According to PBEsol, La2AgSb2O (space group C2/m) has a formation energy from the elements of -1.58 eV/atom.
According to PBEsol, Ni2AgSn2 (space group P3m1) has a formation energy from the elements of -0.20 eV/atom.